DFT results

1. w-BN in P63mc, (11-20) surface, 5.1 Å film: HSE06@PBE E_vac − E_CBM 2.04 eV [experiment: BN (cubic, F-43m): electron affinity -0.3 eV]
2. orthorhombic tridymite (silica) in C2221, (110) slab, 13.1 Å film: r²SCAN+rVV10 E_vac − E_CBM 4.49 eV [experiment: SiO2 (phase not stated): electron affinity 0.9 eV]
3. orthorhombic silver copper sulfide in Cmcm, (010) slab, 6.7 Å film: HSE06 hybrid DFT E_vac − E_CBM 4.14 eV
4. tetragonal yttrium oxychloride in P4/nmm, (100) slab, 7.8 Å film: DFT (PBEsol) E_vac − E_CBM 1.13 eV